DFT results

tetragonal UBr₄F (I4/m) by r2SCAN+rVV10 -> Vzz(Br) 12.0 ×10²¹ V/m², electric field gradient asymmetry η at the bromine nucleus 0.36, magnitude of e²qQ/h at the Br site 89.6 MHz, frequency of the uppermost Br NQR line 45.8 MHz, Vzz(F) 6.34 ×10²¹ V/m², electric field gradient asymmetry η at the fluorine nucleus 0.00